DFT-PBEsol gives TiAlBrCl5 (space group P1) a density of states N(E) averaged over approximately EF ± 0.4 eV of 0.443 states/eV per atom, an electron spin polarization in an energy window around EF of 93.77 % and a highest spin magnetic moment among all atomic sites of 0.813 Bohr magnetons.